r2SCAN+DMFT at 600 K with a fixed double counting, paramagnetic, with an assumed rate for phonons gives Fe4GaAl3 (Pmmm) a ρ(T = 600 K) calculated within DMFT of 98 uOhm cm and a DMFT Seebeck coefficient at 600 K of -4.7 μV/K.

HSE06 predicts that Cu3Ga3SiSe8 (P-4) has a calculated minimum direct band gap of 1.98 eV.

r2SCAN predicts that Cu8In (I4/mmm) has a volume of 12.5 Å³/atom.

r2SCAN gives a (01$\bar{1}$1) slab of TiV$_3$Ga$_2$C$_2$ (P3m1) a surface energy σ of 2.27 J m-2.

r2SCAN predicts that LiCaMgSiN$_3$ (C2/m) has a magnetic moment per atom of 0.00 μ_B/atom.

Boltzmann equation in r2SCAN, with Ag's mass set to 63.5 gives AgMg$_2$GaSe$_4$ (I$\bar{4}$2m) (temperature: 300, mass of: Ag, mass: 63.5) a κ$_l$,avg (300 K, BTE, r2SCAN, mass of one element modified) of 3.19 W/m-K, a maximum directional κ$_L$ at 300 K from the r2SCAN phonon Boltzmann transport equation with one element's mass modified of 3.21 W/m-K, a smallest principal component of the lattice thermal conductivity tensor at 300 K from the Boltzmann transport equation with r²SCAN and a modified mass for one element of 3.18 W/m-K, a ratio of κ$_{ph}$ along the most conductive direction to that along the least conductive at 300 K with one element assigned a different mass (Boltzmann transport, r²SCAN meta-GGA) of 1.01, an isotopically pure average lattice thermal conductivity at 300 K (r2SCAN, BTE, one element's mass changed) of 3.25 W/m-K and an average phonon linewidth-to-frequency ratio at 300 K from the r2SCAN Boltzmann transport equation with the mass of one element modified of 1.72 %.

r2SCAN+rVV10 predicts that a (112) slab of double perovskite La$_2$MgZrO$_6$ has a surface energy σ of 1.45 J m-2.

r2SCANh gives Pb3TiO5 (P21) a static relative permittivity of 18.7.

r2SCAN gives a (111) slab of Li$_3$Au$_{13}$ (Im$\bar{3}$m) a surface energy σ of 0.88 J m-2.

r2SCAN gives Tl3P11 (Cm) a theoretical density of 4.48 g/cm^3, an energy relative to competing phases of 76 meV per atom and an E$_{coh}$ per atom of 3.10 eV per atom.

r2SCAN predicts that Sc$_7$Ni$_2$Te$_2$ (Imm2) (remark: the magnetic order is undecided) has a magnetic moment per atom of 0.07 μ_B/atom.

a calculation of effective masses (r2SCAN on HSE06's structure, without spin-orbit coupling) gives MgTiN$_2$ (I4$_1$/amd) a splitting between the spin-up and spin-down conduction band minima of 0.00 eV, a CB to CB+1 separation ΔE at the CBM k-point of 1.64 eV, a closest approach in energy of the top valence band to the next lower band around the VBM of 0.00 eV, a lowest hole effective mass in any crystal direction of 0.37 m_0, a highest hole effective mass in any crystal direction of 0.72 m_0 and a magnitude of the exchange splitting of the valence band edge of 0.00 eV.

r2SCAN+rVV10 gives Ca$_2$PCl (R$\bar{3}$m) a lattice contribution to the thermal conductivity at 300 K, maximized over direction (Boltzmann equation, r2SCAN functional) of 3.22 W/m-K.

r2SCAN predicts that Zr$_2$NiP (P2$_1$/m) has a middle principal plasma frequency normalised by the highest of 0.66, a solar absorptance α$_s$ (flat surface) of 49 %, a visible light transmittance of a film 10 nm thick of 32 %, a plasmonic FOM (−Re ε/Im ε) at 633 nm of 0.00, a R(633 nm) of 46 % and a difference in %R between polarizations (λ = 633 nm) of 5 points.

r2SCAN+rVV10 predicts that the (131) surface of SrNiAs2 (Cmcm) (no spin) has a surface energy σ of 0.87 J m-2.

HSE06, intrinsic part, bands filled at 300 K predicts that FeB-type HfSi (Pnma) has an intrinsic spin Hall conductivity calculated with HSE06 of -1164 ħ/e S/cm and a σ$_{SH}$ (HSE06, spin ∥ spin current) of 169 ħ/e S/cm.

phonons at Γ and the response to a field (r2SCAN) gives Y2TeSe2 (Immm) an ε$_{static}$ as supplied to AMSET of 14.4 and an effective POP energy of 26 meV.

G₀W₀@PBEsol gives AuSr2N (Cmcm) (start: PBEsol) a PBEsol+G0W0 quasiparticle lifetime of electrons 2 eV above the Fermi level of 8.8 fs, a hot-electron inelastic scattering length at 2 eV by G0W0 starting from PBEsol of 2.6 nm, an inelastic lifetime τ of 2 eV holes from PBEsol-based G0W0 of 1.6 fs, a hot-hole inelastic scattering length at 2 eV by G0W0 starting from PBEsol of 0.5 nm and a hot-electron inelastic scattering length at 5 eV by G0W0 starting from PBEsol of 0.7 nm.

r2SCAN+rVV10 gives Ge$_2$WO$_5$ (P2$_1$/c) a bulk modulus of 22 GPa.

AMSET without the carriers' screening of phonons (r2SCAN's bands fitted to HSE06's, with spin-orbit coupling) gives RuSi$_2$ (Cmce) a relative contribution of polar optical phonons to hole scattering in the pure crystal at 600 K of 100 %, a p-type power factor anisotropy at 600 K (AMSET, best-axis peak over worst-axis value at the same doping) of 1.5, a maximum p-type power factor along the best axis at 600 K from AMSET of 10.1 μW/(cm K²), a σ (p = 10¹⁹ cm⁻³, 600 K, AMSET) of 279 S/cm and a hole drift mobility μ computed using AMSET at a carrier density of 10¹⁹ cm⁻³ and 600 K of 174 cm² V⁻¹ s⁻¹.

r2SCAN+rVV10 gives La$_4$Bi$_2$O (I4/mmm) a middle principal plasma frequency normalised by the highest of 1, a solar absorptance α$_s$ (flat surface) of 57 %, a visible light transmittance of a film 10 nm thick of 43 %, a plasmonic FOM (−Re ε/Im ε) at 633 nm of 0.00, a R(633 nm) of 36 % and a difference in %R between polarizations (λ = 633 nm) of 1 points.

Boltzmann equation in r2SCAN, with Sc's mass set to 88.9 predicts that half-Heusler ScPtSb (temperature: 300, mass of: Sc, mass: 88.9) has a relative coherence contribution to the lattice thermal conductivity at 300 K (BTE, r2SCAN, one element's mass changed) of 0.62 %, a 4-phonon to total scattering rate ratio τ$_{4ph}$⁻¹/τ$_{tot}$⁻¹ for heat-carrying modes with one element's mass rescaled (phonon BTE, r2SCAN, 300 K) of 7.5 %, a κ-weighted median phonon MFP at 300 K with mass substitution on one element (Boltzmann transport, r2SCAN meta-GGA) of 35.2 nm, a lattice thermal conductivity along the a axis at 300 K from the Boltzmann transport equation in r2SCAN with the atomic mass of one element changed of 12.46 W/m-K, a b-direction κ$_{ph}$ at 300 K from the Peierls–Boltzmann equation at the r²SCAN level, with one element assigned a different atomic mass of 12.46 W/m-K and a c-axis lattice thermal conductivity at 300 K from the Boltzmann transport equation in r2SCAN with the atomic mass of one element altered of 12.46 W/m-K.

r2SCAN+rVV10 predicts that Cs$_2$AgTaTe$_4$ (Fddd) has a volume of 40.2 Å³/atom.

HSE06 predicts that lithium calcium germanate (I$\bar{4}$2m) has a high-frequency dielectric constant of 3.00, a lowest optical phonon frequency at Γ of 171 cm-1 and a highest zone-centre phonon wavenumber with the longitudinal-optical (LO) correction of 830 cm-1.

the Bethe-Salpeter equation for an X-ray absorption spectrum (on r2SCAN's bands) gives DyNbO4 (I41/a) a BSE absorption cross-section at the first O K-edge peak of 1.59 Mb.

r2SCAN gives a (21$\bar{3}$1) slab of Zr$_3$Cu$_4$Si$_2$ (P$\bar{6}$2m) a surface energy σ of 2.08 J m-2.

r2SCAN+rVV10 with independent particles and HSE06's gap gives Cu$_2$ZnGeTe$_2$S$_2$ (C2) a variation of the optical absorption onset with polarisation of 0.12 eV, an IPA optical dielectric constant of 9.91, a theoretical maximum solar cell efficiency for a film 500 nm thick of 30.8 % and an optical absorption coefficient α at 589 nm of 18.41 per μm.

r2SCAN gives a (221) slab of MnBe$_3$ (P4/mmm) a WF of 4.54 eV.

r2SCAN, for the best-conducting or the mean polarisation predicts that Dy$_6$Ni$_2$Pb (Immm) (remark: above a zero of ε1 at 0.25 eV that is too damped to count) has a lowest plasmon energy for the electric field along the most conductive direction or averaged over directions of 13.27 eV.

r2SCAN+rVV10 predicts that AgCdGaTe3 (Cc) (temperature: 300) has a lattice contribution to the thermal conductivity at 300 K, maximized over direction (Boltzmann equation, r2SCAN functional) of 1.72 W/m-K, an isotropic average of the lattice thermal conductivity tensor at 300 K without isotopic disorder (phonon Boltzmann equation, r2SCAN meta-GGA) of 1.59 W/m-K, a 4ph scattering rate Γ$_{4ph}$ normalised by the total rate for heat-carrying modes at 300 K (BTE with r2SCAN force constants) of 25.0 %, a MFP below which phonons contribute 50% of κ$_{lat}$ at 300 K (r²SCAN, BTE) of 94.2 nm, a lattice thermal conductivity along the a axis at 300 K from the Boltzmann transport equation with r2SCAN of 1.55 W/m-K and a κ$_L$ along b at 300 K (r2SCAN, phonon BTE) of 1.51 W/m-K.

r2SCAN predicts that the (21-30) surface of Zr5Al3C (P63/mcm) has a surface energy σ of 1.86 J m-2.

r2SCAN predicts that Ni$_3$Sn$_7$ (Im$\bar{3}$m) has a bulk modulus of 84 GPa.